- P42/nmc-phase HfO$_2$ containing La on 12.5% of cation sites and compensating vacancies on 3.12% of O sites, with the dopants filling one adjacent cation plane after another normal to the polar phase's a axis, supercell of Hf$_{28}$La$_4$O$_{62}$, σ$_{ij}$ = 0 for all components: r2SCAN+rVV10 (remark: the tetragonal cell is distorted, and is tetragonal only on average) mean q$_B$(La) 2.16 e, mean q$_B$(Hf) 2.73 e, mean q$_B$(O) -1.37 e
- antipolar orthorhombic (Pbca) HfO$_2$ doped with 6.25 cat.% La, charge-compensated by oxygen vacancies on 1.56% of the O sites, 0% biaxial strain relative to the polar phase's (001) plane, lowest-energy orientation for this phase, one Hf$_{30}$La$_2$O$_{63}$ SQS cell: r2SCAN+rVV10 mean q$_B$(La) 2.14 e, mean q$_B$(Hf) 2.73 e, mean q$_B$(O) -1.37 e